We ran HSE06 on O vacancy with 2 added H atoms near the amorphous La2O3/amorphous SiO2 interface (d_int = 1.6 Å (in a-SiO2, from interface #1)) (remark: one site in one model; the defect moves or rebonds away from this site; the passivant doesn't stay bonded at the defect; binding against interstitial H probably comes from the glass's unlike sites, not an attraction; an unsure charge correction; its depth differs with its charge; not checked against measurements) and found that its interstitial-H binding energy (positive if bound) relative to 2 separate H_i 3.5 Å into amorphous SiO2, Fermi energy at the a-La2O3 gap center is 1.15 eV.